DFT results

Task: estimate the r²SCAN result for MoRu [Cmmm].
Answer: unscreened plasma energy of free electrons 5.07 eV, least unscreened plasma energy over polarisations 4.28 eV, lowest plasmon 10.88 eV, sunlight absorbed by an opaque piece 35 %, daylight through a 10 nm film 9 % and width of hyperbolic range 0.00 eV

Task: estimate the r²SCAN result for Al3GaNi4 [R3].
Answer: unscreened plasma energy of free electrons 2.91 eV, lowest plasmon 18.43 eV, sunlight absorbed by an opaque piece 45 %, daylight through a 10 nm film 22 %, width of hyperbolic range 0.00 eV and mean interband ε2 from 800 to 2500 nm 39

Task: estimate the r²SCAN result for CaGaPtSn [Cmc21].
Answer: unscreened plasma energy of free electrons 4.49 eV, least unscreened plasma energy over polarisations 3.95 eV, lowest plasmon 13.51 eV, plasmonic quality −ε1/ε2 at 633 nm 0.09, sunlight absorbed by an opaque piece 43 % and daylight through a 10 nm film 31 %

Task: estimate the r²SCAN result for Hf4ZrIn [C2/m].
Answer: unscreened plasma energy of free electrons 3.11 eV, least unscreened plasma energy over polarisations 2.96 eV, lowest plasmon 16.41 eV, plasmonic quality −ε1/ε2 at 633 nm 0.14, sunlight absorbed by an opaque piece 40 % and daylight through a 10 nm film 24 %

Task: estimate the r²SCAN result for La3FeSn [Pm-3m].
Answer: unscreened plasma energy of free electrons 3.90 eV, lowest plasmon 9.87 eV, sunlight absorbed by an opaque piece 46 %, daylight through a 10 nm film 22 % and mean interband ε2 from 800 to 2500 nm 26

Task: estimate the r²SCAN result for Ba2AuZn3Al4 [P-4m2].
Answer: unscreened plasma energy of free electrons 4.85 eV, least unscreened plasma energy over polarisations 3.83 eV, lowest plasmon 11.22 eV, plasmonic quality −ε1/ε2 at 633 nm 0.17, sunlight absorbed by an opaque piece 38 % and daylight through a 10 nm film 26 %

Task: estimate the r²SCAN result for C2MoTi [R-3m].
Answer: unscreened plasma energy of free electrons 5.09 eV, least unscreened plasma energy over polarisations 4.26 eV, lowest plasmon 13.33 eV, sunlight absorbed by an opaque piece 43 %, daylight through a 10 nm film 32 % and width of hyperbolic range 0.00 eV

Task: estimate the r²SCAN result for TmZn3 [Pnma].
Answer: unscreened plasma energy of free electrons 3.99 eV, least unscreened plasma energy over polarisations 3.29 eV, lowest plasmon 13.76 eV, plasmonic quality −ε1/ε2 at 633 nm 0.18, sunlight absorbed by an opaque piece 39 % and daylight through a 10 nm film 22 %

Task: estimate the r²SCAN result for Mg2Rh3Sb [P-3m1].
Answer: unscreened plasma energy of free electrons 4.04 eV, least unscreened plasma energy over polarisations 3.95 eV, lowest plasmon 18.07 eV, sunlight absorbed by an opaque piece 47 %, daylight through a 10 nm film 26 % and width of hyperbolic range 0.00 eV

Q: What does r²SCAN give for Nb10Sn3Ge3 [Fmm2]?
A: The unscreened plasma energy of free electrons is 2.71 eV, the least unscreened plasma energy over polarisations is 2.44 eV, the lowest plasmon is 19.40 eV, the sunlight absorbed by an opaque piece is 43 %, the daylight through a 10 nm film is 21 % and the width of hyperbolic range is 0.00 eV.

Q: What does r²SCAN give for Al2HfNi4Ti [P-6m2]?
A: The unscreened plasma energy of free electrons is 4.15 eV, the least unscreened plasma energy over polarisations is 3.46 eV, the lowest plasmon is 15.39 eV, the sunlight absorbed by an opaque piece is 47 %, the daylight through a 10 nm film is 20 % and the width of hyperbolic range is 0.00 eV.

Q: What does r²SCAN give for GeSnZr [Cmcm]?
A: The unscreened plasma energy of free electrons is 3.09 eV, the least unscreened plasma energy over polarisations is 1.73 eV, the lowest plasmon is 16.38 eV, the sunlight absorbed by an opaque piece is 42 %, the daylight through a 10 nm film is 14 % and the width of hyperbolic range is 0.00 eV.

Q: What does r²SCAN+rVV10 give for As2SeTe3Y6 [C2/m]?
A: The unscreened plasma energy of free electrons is 3.42 eV, the least unscreened plasma energy over polarisations is 2.66 eV, the lowest plasmon is 1.82 eV, the width of clear window above plasmon is 0.00 eV, the sunlight absorbed by an opaque piece is 56 % and the daylight through a 10 nm film is 63 %.

Q: What does r²SCAN give for Ge2NiSiSr [I4mm]?
A: The unscreened plasma energy of free electrons is 5.03 eV, the least unscreened plasma energy over polarisations is 4.29 eV, the lowest plasmon is 15.01 eV, the sunlight absorbed by an opaque piece is 41 %, the daylight through a 10 nm film is 25 % and the width of hyperbolic range is 0.00 eV.

Task: estimate the r²SCAN result for CaIn3Pt4Sr2 [P-4m2].
Answer: unscreened plasma energy of free electrons 4.16 eV, least unscreened plasma energy over polarisations 3.72 eV, lowest plasmon 10.60 eV, plasmonic quality −ε1/ε2 at 633 nm 0.50, sunlight absorbed by an opaque piece 39 % and daylight through a 10 nm film 42 %

Q: What does r²SCAN give for CuNbSe2 [P21/m]?
A: The unscreened plasma energy of free electrons is 1.99 eV, the least unscreened plasma energy over polarisations is 1.45 eV, the lowest plasmon is 20.04 eV, the sunlight absorbed by an opaque piece is 64 %, the daylight through a 10 nm film is 43 % and the width of hyperbolic range is 0.00 eV.

Q: What does r²SCAN give for Cu3Ga [Imm2]?
A: The unscreened plasma energy of free electrons is 8.02 eV, the least unscreened plasma energy over polarisations is 7.83 eV, the lowest plasmon is 14.10 eV, the plasmonic quality −ε1/ε2 at 633 nm is 1.2, the sunlight absorbed by an opaque piece is 25 % and the daylight through a 10 nm film is 34 %.

Task: estimate the r²SCAN result for Ba2MgPd2 [C2/m].
Answer: unscreened plasma energy of free electrons 2.49 eV, least unscreened plasma energy over polarisations 2.32 eV, lowest plasmon 7.16 eV, plasmonic quality −ε1/ε2 at 633 nm 0.07, sunlight absorbed by an opaque piece 47 % and daylight through a 10 nm film 39 %

Task: estimate the r²SCAN result for Ni2PSr [R-3m].
Answer: unscreened plasma energy of free electrons 4.98 eV, least unscreened plasma energy over polarisations 1.12 eV, lowest plasmon 13.64 eV, sunlight absorbed by an opaque piece 45 %, daylight through a 10 nm film 40 % and width of hyperbolic range 0.97 eV

Task: estimate the r²SCAN result for Sc2Hf6Zr [C2/m].
Answer: unscreened plasma energy of free electrons 2.92 eV, least unscreened plasma energy over polarisations 2.60 eV, lowest plasmon 15.85 eV, plasmonic quality −ε1/ε2 at 633 nm 0.08, sunlight absorbed by an opaque piece 41 % and daylight through a 10 nm film 24 %

Task: estimate the r²SCAN result for LaNi2In5 [Immm].
Answer: unscreened plasma energy of free electrons 4.52 eV, least unscreened plasma energy over polarisations 3.93 eV, lowest plasmon 12.02 eV, plasmonic quality −ε1/ε2 at 633 nm 0.05, sunlight absorbed by an opaque piece 41 % and daylight through a 10 nm film 22 %

Q: What does r²SCAN give for Y3Cu4Sn4 [Immm]?
A: The unscreened plasma energy of free electrons is 3.14 eV, the least unscreened plasma energy over polarisations is 2.50 eV, the lowest plasmon is 14.10 eV, the sunlight absorbed by an opaque piece is 49 %, the daylight through a 10 nm film is 23 % and the width of hyperbolic range is 0.00 eV.

Task: estimate the r²SCAN result for AgAu4CuPd2 [P4/mmm].
Answer: unscreened plasma energy of free electrons 7.08 eV, least unscreened plasma energy over polarisations 6.66 eV, plasmonic quality −ε1/ε2 at 633 nm 0.51, sunlight absorbed by an opaque piece 32 %, daylight through a 10 nm film 33 % and width of hyperbolic range 0.00 eV

Q: What does r²SCAN give for Mg4Pt2InSi [P-6m2]?
A: The unscreened plasma energy of free electrons is 4.82 eV, the least unscreened plasma energy over polarisations is 1.31 eV, the lowest plasmon is 14.40 eV, the plasmonic quality −ε1/ε2 at 633 nm is 0.16, the sunlight absorbed by an opaque piece is 45 % and the daylight through a 10 nm film is 32 %.

Q: What does r²SCAN+rVV10 give for HfSnBi [P4/nmm]?
A: The unscreened plasma energy of free electrons is 4.49 eV, the least unscreened plasma energy over polarisations is 2.87 eV, the lowest plasmon is 14.59 eV, the sunlight absorbed by an opaque piece is 48 %, the daylight through a 10 nm film is 22 % and the width of hyperbolic range is 0.00 eV.

Q: What does r²SCAN give for Ca2MgZn5 [Cmcm]?
A: The unscreened plasma energy of free electrons is 4.51 eV, the least unscreened plasma energy over polarisations is 3.53 eV, the lowest plasmon is 11.09 eV, the plasmonic quality −ε1/ε2 at 633 nm is 1.2, the sunlight absorbed by an opaque piece is 25 % and the daylight through a 10 nm film is 35 %.

Task: estimate the r²SCAN result for MgIr4 [I4/m].
Answer: unscreened plasma energy of free electrons 3.29 eV, least unscreened plasma energy over polarisations 2.99 eV, plasmonic quality −ε1/ε2 at 633 nm 0.04, sunlight absorbed by an opaque piece 31 %, daylight through a 10 nm film 8 % and width of hyperbolic range 0.00 eV

Task: estimate the r²SCAN result for BaPt2SbSn [P21/m].
Answer: unscreened plasma energy of free electrons 4.48 eV, least unscreened plasma energy over polarisations 3.71 eV, lowest plasmon 12.07 eV, plasmonic quality −ε1/ε2 at 633 nm 0.53, sunlight absorbed by an opaque piece 43 % and daylight through a 10 nm film 41 %

Q: What does r²SCAN give for NbPtGa [P-6m2]?
A: The unscreened plasma energy of free electrons is 3.10 eV, the lowest plasmon is 14.07 eV, the sunlight absorbed by an opaque piece is 42 %, the daylight through a 10 nm film is 17 %, the width of hyperbolic range is 0.00 eV and the mean interband ε2 from 800 to 2500 nm is 44.

Q: What does r²SCAN give for Li6Au5Cd [Immm]?
A: The unscreened plasma energy of free electrons is 7.07 eV, the least unscreened plasma energy over polarisations is 6.65 eV, the lowest plasmon is 7.46 eV, the plasmonic quality −ε1/ε2 at 633 nm is 1.3, the sunlight absorbed by an opaque piece is 20 % and the daylight through a 10 nm film is 24 %.

Q: What does r²SCAN give for CaLaPd2Cu2 [P-3m1]?
A: The unscreened plasma energy of free electrons is 4.15 eV, the least unscreened plasma energy over polarisations is 3.50 eV, the lowest plasmon is 8.92 eV, the sunlight absorbed by an opaque piece is 45 %, the daylight through a 10 nm film is 27 % and the width of hyperbolic range is 0.00 eV.

Q: What does r²SCAN give for AuCu2Pt2 [Cmmm]?
A: The unscreened plasma energy of free electrons is 6.52 eV, the least unscreened plasma energy over polarisations is 5.19 eV, the plasmonic quality −ε1/ε2 at 633 nm is 0.77, the sunlight absorbed by an opaque piece is 28 %, the daylight through a 10 nm film is 24 % and the width of hyperbolic range is 0.00 eV.